DFT-HSE06 run on tetragonal BaDy2PdO5 (space group P4/mbm, tetragonal), valence-band holes finished: Seebeck coefficient at 300 K and a carrier concentration of 1e+18 cm⁻³ = 713 μV/K, Seebeck coefficient at 300 K and a carrier concentration of 1e+19 cm⁻³ = 515 μV/K, Seebeck coefficient at 300 K and a carrier concentration of 1e+20 cm⁻³ = 327 μV/K, Seebeck coefficient at 300 K and a carrier concentration of 1e+21 cm⁻³ = 171 μV/K
r²SCAN+U run on monoclinic SrNi2F8 (space group C2, monoclinic) finished: square root of the a-axis mean-square displacement of Sr at 298 K = 0.087 Å, b-axis RMS displacement of Sr at 298 K = 0.110 Å, Sr c-axis RMS displacement at 298 K = 0.109 Å, square root of the a-axis mean-square displacement of Ni at 298 K = 0.083 Å, b-axis RMS displacement of Ni at 298 K = 0.080 Å, Ni c-axis RMS displacement at 298 K = 0.075 Å
DFT-r2SCAN run on monoclinic CoCr2Se4 (space group C2/m, monoclinic) finished: Curie–Weiss temperature = -243 K
r²SCAN+rVV10 run on monoclinic La6IrSe3S2 (space group C2/m, monoclinic), 193Ir nuclear gamma resonance (NGR) spectrum finished: QS(Ir) = -3.77 mm/s, EFG V_zz (Ir) = -22.6 ×10²¹ V/m², asymmetry parameter η of the Ir EFG tensor = 0.70
r²SCAN+rVV10 with HSE06 band edges run on tetragonal BiOCl (space group P4/nmm, tetragonal), vanadium incorporated on the Bi sublattice, in the growth that favours it most finished: formation energy at the VBM for charge state +1 = -0.49 eV
HSE06 with a spin-orbit shift run on gallium selenide/PbBi2Te4 van der Waals heterostructure finished: theoretical band gap of PbBi2Te4 = 0.449 eV, theoretical band gap of GaSe = 2.983 eV
HSE06+SOC run on hexagonal BaCuP (space group P63/mmc, hexagonal) finished: undoped Seebeck coefficient at 300 K = 9 μV/K
r²SCAN+rVV10 run on BiAs (space group R3m) finished: N(E_F) with SOC = 0.06 per eV per atom
r²SCAN+SOC run on tetragonal LuFe4Al8 (space group I4/mmm, tetragonal) finished: lutetium orbital moment m_orb for S ∥ c = -0.019 μB, iron orbital moment m_orb for S ∥ c = 0.055 μB, m_orb(Lu) for M ∥ a = -0.016 μB, m_orb(Fe) for M ∥ a = 0.052 μB
DFT-r2SCAN run on Zr3MnRh2 (space group Cmmm) finished: Curie temp. = 777 K, quadratic spin-wave dispersion coefficient = 639 meV Å², exchange stiffness A = 5.7 pJ/m
DFT-r2SCAN run on tetragonal Ba3SrMg2 (space group P4/mmm, tetragonal) finished: plasma energy ħω_p = 2.20 eV, rms band velocity at the Fermi level = 3.35 ×10⁵ m/s, ρλ = 36.0 ×10⁻¹⁶ Ω m², plasma frequency along the direction where it is lowest = 1.59 eV, maximum plasma energy ħω_p = 2.46 eV, ρλ product along the best axis = 29.4 ×10⁻¹⁶ Ω m²
r²SCAN+rVV10 shifted to the HSE06 gap run on rhombohedral CeBr2 (space group R3m, rhombohedral) finished: theoretical blueshift of the absorption onset from the bandgap = 0.45 eV, direct optical absorption onset E_onset at 10 μm⁻¹ = 1.72 eV, direct optical absorption coefficient α at λ = 589 nm = 21 per μm, ideal solar cell efficiency for a 0.5 μm thick absorber with direct absorption only = 19.9 %
r²SCAN with HSE06 band edges run on Ba2Zr7O16 (space group R-3), Mn on Zr's site, site 3a at 0 0 0, in the growth that favours it most finished: defect formation energy with E_F halfway between the VBM and CBM = 1.43 eV
r²SCAN+U run on monoclinic RbCr3O8 (space group C2/m, monoclinic), at 300 K finished: a-axis lattice thermal conductivity = 1.7 W m-1 K-1, κ_lat (b axis) = 2.5 W m-1 K-1, κ_lat (c axis) = 0.77 W m-1 K-1
DFT-r2SCAN run on monoclinic La8Rh3Ir2 (space group C2/m, monoclinic) finished: EFG V_zz (Ir) = -4.16 ×10²¹ V/m², asymmetry parameter η of the Ir EFG tensor = 0.78, Ir NQCC (absolute value) = 82.0 MHz, Ir NQR frequency ν_NQR (highest line) = 45.0 MHz
DFT-r2SCAN run on orthorhombic Sc3OsO (space group Cmcm, orthorhombic), 189Os nuclear gamma resonance (NGR) spectrum finished: Os quadrupole coupling constant = 10.35 mm/s, EFG V_zz (Os) = 14.5 ×10²¹ V/m², asymmetry parameter η of the Os EFG tensor = 0.31
DFT-r2SCAN run on orthorhombic CoRuIr (space group Imm2, orthorhombic) finished: EFG V_zz (Ir) = -6.00 ×10²¹ V/m², asymmetry parameter η of the Ir EFG tensor = 0.25, Ir NQCC (absolute value) = 118 MHz, Ir NQR frequency ν_NQR (highest line) = 59.8 MHz
r²SCAN+rVV10 with HSE06 band edges run on rhombohedral germanium telluride (11-20) deposited on Cu2HgGeS4(110) (remark: this method missed its lab check) finished: valence band offset ΔE_v (positive if lower in Cu2HgGeS4) = 0.43 eV, conduction band offset ΔE_c (positive if lower in Cu2HgGeS4) = -0.07 eV
DFT-r2SCAN run on Ti3MnNi2Ga3 (space group P-62m) finished: Curie temp. = 37 K, Curie–Weiss temperature = -13 K, quadratic spin-wave dispersion coefficient = 752 meV Å², exchange stiffness A = 1.7 pJ/m
DFT-r2SCAN run on Yb3Si5 in contact with aluminum phosphide (001) finished: areal energy density of the interface = 0.04 J/m²
DFT-r2SCAN run on orthorhombic Cr2RuIr5 (space group Amm2, orthorhombic) finished: Curie–Weiss temperature = 312 K
DFT-r2SCAN run on Sr3Ir2Ga9 (space group Immm), 193Ir Mössbauer spectrum finished: QS(Ir) = 2.91 mm/s, EFG V_zz (Ir) = 18.5 ×10²¹ V/m², asymmetry parameter η of the Ir EFG tensor = 0.31
DFT-HSE06 run on AgScSe2 (space group P-3m1), Zr on Sc's site (remark: further charges may be stable) finished: donor level (+1/0) above E_v = 1.32 eV, donor ionization energy (+1/0) = 0.20 eV
DFT-r2SCAN run on monoclinic Ta7Mo (space group C2/m, monoclinic) finished: spectral width of the hyperbolic regime = 0.00 eV
r²SCAN+SOC run on C14 Laves phase ThMn2 (space group P63/mmc) finished: magnetocrystalline anisotropy K = 2.70 MJ/m³, magnetocrystalline anisotropy (MCA) = 0.52 meV per magnetic atom
DFT-r2SCAN run on MgZrWO6 (space group P42nm), at 300 K finished: lattice thermal conductivity = 2.9 W m-1 K-1, κ_L (isotopically pure) = 3.0 W m-1 K-1, lattice thermal conductivity at a grain size of 100 nm = 2.6 W m-1 K-1, thermal diffusivity due to phonons = 1.1 mm²/s, heat-capacity-weighted phonon–phonon linewidth in per cent of frequency = 5.7
r²SCAN+rVV10 run on AgAuSn2Se4 (space group Fmm2) finished: EFG V_zz (Au) = -15.8 ×10²¹ V/m², asymmetry parameter η of the Au EFG tensor = 0.75, Au NQCC (absolute value) = 209 MHz, Au NQR frequency ν_NQR (highest line) = 114 MHz
DFT-r2SCAN run on Au2GaBi (space group R-3m), 197Au Mössbauer spectrum finished: QS(Au) = 0.12 mm/s, EFG V_zz (Au) = 1.10 ×10²¹ V/m², asymmetry parameter η of the Au EFG tensor = 0.00
DFT-r2SCAN run on tetragonal Ca5Ge2Sb (space group I4/mcm, tetragonal) finished: EFG V_zz (Ge) = 14.1 ×10²¹ V/m², asymmetry parameter η of the Ge EFG tensor = 0.15, Ge NQCC (absolute value) = 66.7 MHz, Ge NQR frequency ν_NQR (highest line) = 11.1 MHz, EFG V_zz (Sb) = 3.19 ×10²¹ V/m², asymmetry parameter η of the Sb EFG tensor = 0.43
r²SCAN+rVV10 shifted to the HSE06 gap run on C6N2Se2S2Cl2 (space group P21/c) finished: direct optical absorption coefficient α at λ = 589 nm = 30 per μm
r²SCAN+U run on orthorhombic MgV4O10 (space group Amm2, orthorhombic) finished: square root of the a-axis mean-square displacement of O at 298 K = 0.098 Å, b-axis RMS displacement of O at 298 K = 0.130 Å, O c-axis RMS displacement at 298 K = 0.123 Å
r²SCAN+SOC run on monoclinic LaMnOSe2 (space group C2/m, monoclinic) finished: μ_orb of La (spins ∥ [301]) = -0.002 μB, La orbital moment for magnetization along the b axis = -0.002 μB